Computed values

Q: What does HSE give for O vacancy in the vicinity of the a-SiO2/a-La2O3 interface (d = 0.5 Å from interface 1 into a-La2O3, first shell 2 La / 1 Si) (remark: one site in one model; a nearby site is lower; a lower state of another sort isn't counted; not converged with the cell's size; a lower structure may be missing; this method missed its lab check)?
A: The effective correlation energy U (charge +1) is 0.95 eV.

Q: What does TASK give for silicon substituting for hafnium near the interface of amorphous HfO2 on amorphous In3GaZn2O8 (8-coordinated site (all O) in amorphous HfO2, 2.5 Å away from interface 1) (remark: one site in one model; involves a charge at which the stack's own anions bond to each other; not converged with the cell's size; the same calculation in HSE06 missed its lab check)?
A: The effective correlation energy U (charge +3) is 0.49 eV, the effective correlation energy U (charge +2) is 0.34 eV and the effective correlation energy U (charge +1) is -0.12 eV.

Task: estimate the r²SCAN result for a gallium vacancy near the interface of SiO2 with the two polar faces of GaN (3.9 Å into GaN from interface 2, N-face GaN (000-1) / SiO2, 4-fold N coordination) (remark: one site in one model; the defect moves or rebonds away from this site; the same calculation in HSE06 missed its lab check).
Answer: effective correlation energy U (charge 0) 0.80 eV

Q: What does HISS give for interstitial C near the interface of SiO2 on the polar faces of 4H-SiC (model 3) (5.0 Å into the amorphous SiO2 from interface 2, the C face, (000-1), of 4H-SiC against SiO2, bonded to 1 O + 1 Si at charge +2, bonded to 1 O + 2 Si at charge -2) (remark: one site in one model; includes a wider rearrangement of the stack; not converged with the cell's size; the same calculation in HSE06 missed its lab check)?
A: The effective correlation energy U (charge +1) is -0.33 eV.